First-principles data

MgTlH3 in Pm-3m, no. 221, Cd_Tl center, substitution level 1/8 by PBE -> calculated highest occupied to lowest unoccupied eigenvalue gap 0.000 eV
carbon (C), N_C center in a sheet, substitution level 1/32 by PBE (remark: doubtful: the moment doesn't fit the electron count, so bands are partly filled on this k-mesh) -> calculated highest occupied to lowest unoccupied eigenvalue gap 0.000 eV
Sn4S7Te in R3m, no. 160, neutral Sn_i center, supercell of 24 atoms by mBJ -> calculated highest occupied to lowest unoccupied eigenvalue gap 0.000 eV
GeSb2Te4 in R3m, neutral Ge interstitial, 28-atom cell by LDA -> calculated highest occupied to lowest unoccupied eigenvalue gap 0.000 eV
cadmium monosulfide (CdS) in I4/mmm, no. 139, In_Cd center, +3% biaxial strain in the (001) plane, 1/16 doping by PBEsol -> calculated highest occupied to lowest unoccupied eigenvalue gap 0.000 eV
SnCSi6 in P-42m, no. 111, neutral v_C center, supercell of 32 atoms by HSE06 -> calculated highest occupied to lowest unoccupied eigenvalue gap 0.038 eV
Si4C3Ge in I-42m, no. 121, neutral v_C center (site 2 of 2), supercell of 32 atoms by PBE -> calculated highest occupied to lowest unoccupied eigenvalue gap 0.072 eV
SnSi7 in R3, no. 146, neutral v_Sn center, supercell of 32 atoms by r2SCAN (remark: doubtful: the moment doesn't fit the electron count, so bands are partly filled on this k-mesh) -> calculated highest occupied to lowest unoccupied eigenvalue gap 0.000 eV
rutile tin(IV) oxide, neutral v_Sn center, supercell of 24 atoms by HSE06 -> calculated highest occupied to lowest unoccupied eigenvalue gap 0.000 eV, net spin magnetization integrated over the cell 4 μ_B, largest local magnetic moment (spin contribution) 0.573 μ_B
CsCl-type IrGa in Pm-3m by r2SCAN -> calculated highest occupied to lowest unoccupied eigenvalue gap 0.000 eV
hafnium(IV) carbide (HfC) in P6_3mc, no. 186 by r2SCAN -> calculated highest occupied to lowest unoccupied eigenvalue gap 0.000 eV
Zn3PbSn2P6 in P-4m2 by LDA -> calculated highest occupied to lowest unoccupied eigenvalue gap 0.033 eV
Al4PAs3 in Pmm2, no. 25, Pb_Al center (next to 4 As), 12.5% Pb doping by LDA -> calculated highest occupied to lowest unoccupied eigenvalue gap 0.000 eV
GeSi3 in P1, no. 1, neutral v_Si center (site 2 of 9), supercell of 24 atoms by GFN1-xTB (tight binding) -> calculated highest occupied to lowest unoccupied eigenvalue gap 0.000 eV
Ru2GeSi in P21, Mn substituting for Ru (next to 3 Ge, 6 Ru and 4 Si), 1 in 16 by r2SCAN (remark: doubtful: the moment doesn't fit the electron count, so bands are partly filled on this k-mesh) -> calculated highest occupied to lowest unoccupied eigenvalue gap 0.000 eV
Na3LiS4 in P3m1, N substituting for S (site 4 of 8), 12.5% N by r2SCAN -> calculated highest occupied to lowest unoccupied eigenvalue gap 0.000 eV
barium boride (BaB6) in Pm-3m, no. 221, Sr_Ba center, substitution level 1/4 by PBEsol -> calculated highest occupied to lowest unoccupied eigenvalue gap 0.000 eV
NaLaTi2O6 in I-42m, Nb substituting for Ti, 25% Nb by PBE0 (remark: doubtful: the moment doesn't fit the electron count, so bands are partly filled on this k-mesh) -> calculated highest occupied to lowest unoccupied eigenvalue gap 0.000 eV, net spin magnetization integrated over the cell 0.501 μ_B, largest local magnetic moment (spin contribution) 0.194 μ_B
2H-copper indium oxide in P6_3/mmc, no. 194, Pb_In center, substitution level 1/8 by PBE+U+D3(BJ) -> calculated highest occupied to lowest unoccupied eigenvalue gap 0.000 eV
Cd6Se5Te in P3m1, neutral Se vacancy (site 2 of 5), 36-atom cell by optB86b-vdW -> calculated highest occupied to lowest unoccupied eigenvalue gap 0.087 eV
SiGe in Amm2, neutral Ge vacancy (next to 2 Ge and 2 Si), under -1.2% of biaxial strain in the (100) plane ({110} on the underlying cubic axes), 32-atom cell by GFN1-xTB (tight binding) -> calculated highest occupied to lowest unoccupied eigenvalue gap 0.000 eV
zincblende indium mononitride, Mg_In center, substitution level 1/16 by PBEsol -> calculated highest occupied to lowest unoccupied eigenvalue gap 0.000 eV
GeSi5 in Cmc2_1, no. 36, Al_Si center (site 1 of 5), substitution level 1/30 by PBE -> calculated highest occupied to lowest unoccupied eigenvalue gap 0.000 eV
Ge5Si7 in Cm, no. 8, neutral v_Si center (site 2 of 7), supercell of 36 atoms by HSE06 (remark: doubtful: the step to a band edge, which was taken from another method's bands, may not hold here) -> calculated highest occupied to lowest unoccupied eigenvalue gap 0.000 eV
half-Heusler HfPdSn, neutral v_Sn center, supercell of 24 atoms by PBEsol -> calculated highest occupied to lowest unoccupied eigenvalue gap 0.000 eV
Ge8S2Se3Te3 in Pm, no. 6, neutral v_Ge center (site 5 of 8), supercell of 32 atoms by r²SCAN+rVV10 -> calculated highest occupied to lowest unoccupied eigenvalue gap 0.000 eV
In2AsSb in P3m1, no. 156, Zn_In center (next to 3 As and 1 Sb), 25% Zn doping by PBE -> calculated highest occupied to lowest unoccupied eigenvalue gap 0.000 eV
Sn5Si3 in Cm by r2SCAN -> calculated highest occupied to lowest unoccupied eigenvalue gap 0.000 eV
Bi2Sb2STe5 in Cm, Ge substituting for Sb (site 1 of 2), 1 in 6 by LDA -> calculated highest occupied to lowest unoccupied eigenvalue gap 0.000 eV
InGaPAs in Pmm2, no. 25, Sn_In center, 12.5% Sn doping by LDA -> calculated highest occupied to lowest unoccupied eigenvalue gap 0.000 eV
Ni3Pb2S2 in R-3m, no. 166, P_S center, 25% P doping by PBEsol -> calculated highest occupied to lowest unoccupied eigenvalue gap 0.000 eV
In2Ga3As3Sb2 in Cm, no. 8, neutral v_As center (site 3 of 3), supercell of 30 atoms by HSE06 (remark: doubtful: the moment doesn't fit the electron count, so bands are partly filled on this k-mesh) -> calculated highest occupied to lowest unoccupied eigenvalue gap 0.000 eV, net spin magnetization integrated over the cell 1.459 μ_B, largest local magnetic moment (spin contribution) 0.125 μ_B